We ran r²SCAN on MgCu5 [P-62m] and found that its real permittivity ε′ at 633 nm is -16 and its imaginary part of the dielectric function at 633 nm is 8.2. When CrNi6In [P4/mmm] is calculated with r²SCAN, the CIE L* is 86, the a* value is 1, the CIELAB b* is 5 and the chroma (C*ab) is 5. When C24H26N4 [P-1] is calculated with r²SCAN+rVV10, the volume per atom is 9 Å³/atom. When InAlCrF6 [C2] is calculated with r²SCAN+U, the Cr 3d PDOS per atom integrated over occupied states is 4.3, the occupied Cr 3d band centre relative to the VBM is -1.62 eV, the F 2p PDOS per atom integrated over occupied states is 5.7 and the occupied F 2p band centre relative to the VBM is -6.13 eV. We ran r²SCAN on Pd9Bi2Sb [P4/mmm] and found that its N(EF) with SOC is 0.84 per eV per atom. We ran r²SCAN+rVV10 on K8OI3Cl3 [R-3m] and found that its volume per atom is 37 Å³/atom. When MgRu2Si [Fm-3m] is calculated with r²SCAN, the unscreened Drude plasma frequency ħω_p is 7.50 eV, the energy of the lowest plasmon mode is 20.65 eV, the LSPR quality factor −ε′/ε″ (λ = 633 nm) is 0.67, the solar absorptivity of the opaque material is 32 %, the daylight transmission at 10 nm thickness is 58 % and the average interband dielectric loss factor ε″ over the 800–2500 nm band is 5.0. When SrMgSbF [P4/nmm] is calculated with HSE, the calculated band-gap energy is 1.7 eV. We ran r²SCAN on YPd9Bi2 [P4/mmm] and found that its volume per atom is 17 Å³/atom. When AgBO2 [Cc] is calculated with r²SCAN, the Bader partial charge averaged over Ag sites is 0.62 e, the Bader partial charge averaged over B sites is 2.43 e and the Bader partial charge averaged over O sites is -1.53 e. When La9Co2Sn3 [P-3m1] is calculated with r²SCAN (remark: metallic, and in good metals electrons carry most of the heat), the B/G is 1.80, the longitudinal sound velocity vL is 3.30 km s⁻¹, the transverse elastic wave velocity vt is 1.87 km s⁻¹, the mean acoustic wave velocity is 2.08 km s⁻¹, the Debye characteristic temperature is 198 K and the lower limit of lattice thermal conductivity is 0.40 W/m·K. We ran r²SCAN+U on Ca2CrTaO6 [P21/m] and found that its shear modulus is 105 GPa, its elastic modulus (E) is 264 GPa, its Poisson's ratio is 0.26, its density is 5.89 g/cc, its bulk modulus is 181 GPa and its universal anisotropy index A^U is 0.10. We ran r²SCAN+rVV10 on C9H14Br2N4 [P21/m] and found that its a-axis hole effective mass is 1.4 m_0. We ran r²SCAN on ZrNi9In2 [R-3m] and found that its plasma energy is 3.22 eV, its Fermi velocity vF (rms) is 2.54 ×10⁵ m/s, its product of electrical resistivity ρ and carrier mean free path λ is 13.5 ×10⁻¹⁶ Ω m², its minimum unscreened plasma frequency is 3.14 eV, its largest principal plasma frequency is 3.38 eV and its ρλ product along the best axis is 11.5 ×10⁻¹⁶ Ω m². We ran r²SCAN+rVV10 on Sr4SbSe2 [Cmcm] and found that its Bader partial charge averaged over Sr sites is 1.38 e, its Bader partial charge averaged over Sb sites is -2.07 e and its Bader partial charge averaged over Se sites is -1.56 e. When Hf2ZrNbO [P4/mmm] is calculated with r²SCAN, the principal component of the electric field gradient at the oxygen site is 0.01 ×10²¹ V/m². When BaCr2Se4 [Pmmn] is calculated with r²SCAN+rVV10, the a-axis hole effective mass is 1.1 m_0 and the mh* along c is 2.3 m_0. We ran r²SCAN on NbMnPd6 [P4/mmm] and found that its plasma energy is 3.44 eV, its Fermi velocity vF (rms) is 5.27 ×10⁵ m/s, its product of electrical resistivity ρ and carrier mean free path λ is 24.9 ×10⁻¹⁶ Ω m², its minimum unscreened plasma frequency is 2.15 eV, its largest principal plasma frequency is 3.93 eV and its ρλ product along the best axis is 19.4 ×10⁻¹⁶ Ω m². When VMnRuSi [F-43m] is calculated with r²SCAN, the plasma energy is 1.96 eV, the Fermi velocity vF (rms) is 3.38 ×10⁵ m/s and the product of electrical resistivity ρ and carrier mean free path λ is 46.3 ×10⁻¹⁶ Ω m². When Pd4BiAs [C2/c] is calculated with r²SCAN, the Pd 4d PDOS at EF (states/eV/Pd atom) is 0.35, the Bi 6s PDOS at EF (states/eV/Bi atom) is 0.065, the Bi 6p PDOS at EF (states/eV/Bi atom) is 0.46, the As 4s PDOS at EF (states/eV/As atom) is 0.072 and the As 4p PDOS at EF (states/eV/As atom) is 0.56. When BaSr2Pt9 [R-3m] is calculated with r²SCAN, the plasma energy is 3.12 eV, the Fermi velocity vF (rms) is 3.88 ×10⁵ m/s, the product of electrical resistivity ρ and carrier mean free path λ is 21.5 ×10⁻¹⁶ Ω m², the minimum unscreened plasma frequency is 2.13 eV, the largest principal plasma frequency is 3.51 eV and the ρλ product along the best axis is 17.5 ×10⁻¹⁶ Ω m². We ran r²SCAN on NiCu2Ga8 [C2/m] and found that its unscreened Drude plasma frequency ħω_p is 7.19 eV, its lowest principal unscreened plasma frequency is 6.36 eV, its energy of the lowest plasmon mode is 14.31 eV, its LSPR quality factor −ε′/ε″ (λ = 633 nm) is 0.91, its solar absorptivity of the opaque material is 21 % and its daylight transmission at 10 nm thickness is 14 %. When Nb3BrCl7 [Cm] is calculated with r²SCAN+rVV10, the shortest Nb–Cl bond length is 2.43 Å and the shortest Nb–Br bond length is 2.57 Å. We ran r²SCAN on Ga2S3 [P6122] and found that its E_hull is 29 meV/atom, its cohesive energy (E_coh) is 3.69 eV/atom and its density is 3.56 g/cc. Measurements on Ga2S3 (Cc) find a cohesive energy of 3.92 eV per atom (heats of formation). Measurements on Ga2S3 (monoclinic, Cc) find a density of 3.7 g/cm³ (298 K).